First-principles data

When the V_Bi defect in BiSr₄I₅ (space group No. 12) is calculated with r2SCAN+rVV10 with HSE06 band edges (remark: further charges may be stable), the trap level E_t − E_v (+/2+) is 0.32 eV, the trap depth E_c − E_t (+/2+) is 1.66 eV, the trap level E_t − E_v (0/+) is 1.88 eV and the trap depth E_c − E_t (0/+) is 0.11 eV.
When the Sb_Te defect in Rb₂In₂Te₆O₁₆ (space group No. 2) (site 2i at 0.22 0.51 0.92) is calculated with r2SCAN with HSE06 band edges, the trap level E_t − E_v (−/0) is 1.73 eV and the trap depth E_c − E_t (−/0) is 2.58 eV.
We ran hybrid DFT (HSE06) on the V_H defect in C₁₆H₁₇N₃O₄ (space group No. 2) (site 2i at 0.19 0.44 0.7) (remark: further charges may be stable) and found that its trap level E_t − E_v (−/0) is 1.76 eV and its trap depth E_c − E_t (−/0) is 0.83 eV.
We ran DD-RSH-CAM on the Na_Zr defect in ferroelectric orthorhombic zirconium(IV) oxide and found that its trap level E_t − E_v (−/0) is 1.70 eV, its trap depth E_c − E_t (−/0) is 4.74 eV, its trap level E_t − E_v (3−/−) is 2.18 eV and its trap depth E_c − E_t (3−/−) is 4.27 eV.
When Ho on Ca's site in NaCa2Si3O8(OH) (space group P-1) (site 2i at 0.36 0.42 0.15) is calculated with r2SCAN with HSE06 band edges (remark: further charges may be stable; 4f levels left out), the trap level E_t − E_v (−/+) is 6.17 eV and the trap depth E_c − E_t (−/+) is 0.59 eV.
When the Zr_Lu defect in perovskite lanthanum lutetium oxide is calculated with r2SCAN with HSE06 band edges (remark: further charges may be stable), the trap level E_t − E_v (0/+) is 5.10 eV, the trap depth E_c − E_t (0/+) is 1.26 eV, the trap level E_t − E_v (2−/0) is 5.37 eV, the trap depth E_c − E_t (2−/0) is 0.99 eV, the trap level E_t − E_v (3−/2−) is 5.55 eV and the trap depth E_c − E_t (3−/2−) is 0.81 eV.
We ran r2SCAN with HSE06 band edges on Li on Mg's site in forsterite (Mg2SiO4) (space group Pnma) (site 4a at 0 0 0) (remark: further charges may be stable) and found that its trap level E_t − E_v (−/0) is 1.87 eV and its trap depth E_c − E_t (−/0) is 4.83 eV.
When the Br_S defect in RuPS (space group No. 14) is calculated with DD-RSH-CAM, the trap level E_t − E_v (0/+) is 0.47 eV, the trap depth E_c − E_t (0/+) is 0.58 eV, the trap level E_t − E_v (−/0) is 0.79 eV and the trap depth E_c − E_t (−/0) is 0.26 eV.
We ran r2SCAN with HSE06 band edges on the Fe_Sc defect in thortveitite-type scandium digermanate (remark: further charges may be stable; The perfect crystal gains by a distortion that a defect or a carrier set off in another calculation, so it is probably unstable at 0 K, and these numbers are for the undistorted form) and found that its trap level E_t − E_v (2+/3+) is 0.58 eV, its trap depth E_c − E_t (2+/3+) is 5.75 eV, its trap level E_t − E_v (+/2+) is 1.20 eV, its trap depth E_c − E_t (+/2+) is 5.14 eV, its trap level E_t − E_v (0/+) is 1.43 eV and its trap depth E_c − E_t (0/+) is 4.91 eV.
When interstitial Ca in CaCN2 (space group R-3m) is calculated with hybrid DFT (HSE06) (remark: further charges may be stable), the trap level E_t − E_v (+/2+) is 2.66 eV, the trap depth E_c − E_t (+/2+) is 2.16 eV, the trap level E_t − E_v (0/+) is 3.20 eV and the trap depth E_c − E_t (0/+) is 1.62 eV.
When the S_Cd defect in Cd₂SeS (space group No. 115) is calculated with r2SCAN+rVV10 with HSE06 band edges, the trap level E_t − E_v (+/2+) is 0.06 eV, the trap depth E_c − E_t (+/2+) is 1.71 eV, the trap level E_t − E_v (0/+) is 0.46 eV, the trap depth E_c − E_t (0/+) is 1.30 eV, the trap level E_t − E_v (−/0) is 1.43 eV and the trap depth E_c − E_t (−/0) is 0.33 eV.
We ran r2SCAN+rVV10 with HSE06 band edges on the Hᵢ defect in InGeS₃ (space group No. 162) and found that its trap level E_t − E_v (−/+) is 1.44 eV and its trap depth E_c − E_t (−/+) is 0.47 eV.
We ran r2SCAN with HSE06 band edges on the Cr_Bi defect in Bi₂SrO₆ (space group No. 162) and found that its trap level E_t − E_v (0/+) is 1.59 eV, its trap depth E_c − E_t (0/+) is 1.18 eV, its trap level E_t − E_v (−/0) is 2.64 eV and its trap depth E_c − E_t (−/0) is 0.13 eV.
When a V_O-Si_Hf pair in ferroelectric orthorhombic hafnium(IV) oxide is calculated with hybrid DFT (HSE06), the trap level E_t − E_v (2−/−) is 5.00 eV, the trap depth E_c − E_t (2−/−) is 1.08 eV, the trap level E_t − E_v (3−/2−) is 5.21 eV, the trap depth E_c − E_t (3−/2−) is 0.87 eV, the trap level E_t − E_v (4−/3−) is 5.25 eV and the trap depth E_c − E_t (4−/3−) is 0.84 eV.
When Mg on Sm's site in NaSmSe2 (space group R-3m) is calculated with hybrid DFT (HSE06) (remark: 4f levels left out), the trap level E_t − E_v (−/+) is 0.39 eV and the trap depth E_c − E_t (−/+) is 2.15 eV.
We ran r2SCAN+rVV10 with HSE06 band edges on the V_La defect in GaCuLa₂Se₅ (space group No. 36) (site 4a at 0 0.13 0.38) and found that its trap level E_t − E_v (3−/2−) is 0.74 eV and its trap depth E_c − E_t (3−/2−) is 0.66 eV.
We ran hybrid DFT (HSE06) on N vacancy in Y2(CN2)3 (space group R-3c) and found that its trap level E_t − E_v (0/+) is 3.97 eV, its trap depth E_c − E_t (0/+) is 1.25 eV, its trap level E_t − E_v (−/0) is 4.47 eV, its trap depth E_c − E_t (−/0) is 0.75 eV, its trap level E_t − E_v (2−/−) is 4.99 eV and its trap depth E_c − E_t (2−/−) is 0.23 eV.
We ran hybrid DFT (HSE06) on an Oᵢ-Oᵢ pair in hafnium zirconate (space group No. 7) (an ordered alloy) and found that its trap level E_t − E_v (0/2+) is 1.09 eV and its trap depth E_c − E_t (0/2+) is 4.50 eV.
We ran hybrid DFT (HSE06) on the B_As defect in quartz-type boron arsenate (space group No. 152) and found that its trap level E_t − E_v (2−/−) is 3.21 eV and its trap depth E_c − E_t (2−/−) is 3.36 eV.
We ran r2SCAN with HSE06 band edges on the V_S defect in ZnHgMg₂S₄ (space group No. 121) (remark: further charges may be stable) and found that its trap level E_t − E_v (0/2+) is 1.28 eV and its trap depth E_c − E_t (0/2+) is 1.51 eV.
We ran hybrid DFT (HSE06) on a Si_La-Si_La pair in hexagonal lanthanum sesquioxide (space group No. 164) and found that its trap level E_t − E_v (2+/3+) is 0.68 eV, its trap depth E_c − E_t (2+/3+) is 4.63 eV, its trap level E_t − E_v (0/2+) is 4.26 eV and its trap depth E_c − E_t (0/2+) is 1.04 eV.
We ran r2SCAN with HSE06 band edges on the V_Ge defect in In₆PtGe₂O₉ (space group No. 225) (remark: further charges may be stable) and found that its trap level E_t − E_v (0/2+) is 0.27 eV, its trap depth E_c − E_t (0/2+) is 2.27 eV, its trap level E_t − E_v (3−/0) is 0.36 eV, its trap depth E_c − E_t (3−/0) is 2.19 eV, its trap level E_t − E_v (4−/3−) is 1.03 eV and its trap depth E_c − E_t (4−/3−) is 1.52 eV.
We ran r2SCAN+rVV10 with HSE06 band edges on Se vacancy in HgZnSe2 (space group Pna21) (site 4a at 0.1 0.14 0.61) (remark: further charges may be stable) and found that its trap level E_t − E_v (0/2+) is 0.47 eV and its trap depth E_c − E_t (0/2+) is 0.60 eV.
When the F_S defect in ZnMgS₂ (space group No. 26) (site 2b at 0.5 0.34 0.87) is calculated with r2SCAN with HSE06 band edges (remark: further charges may be stable), the trap level E_t − E_v (−/+) is 2.98 eV and the trap depth E_c − E_t (−/+) is 0.90 eV.